Simulation summary

1. SnSiGe2 (space group P3m1): GGA-PBEsol D(E) averaged from about 0.2 eV below to about 0.2 eV above EF 0.088 states/eV per atom
2. (1 1 0)-oriented anatase hafnium oxide surface (space group I41/amd), 5.6 Å film: GGA-PBEsol ionisation energy 6.7 eV